Calculated properties

ZnRhY (space group Cmcm, #63) / GGA-PBEsol (remark: without LO-TO splitting) / highest Γ-point phonon frequency: 216 1/cm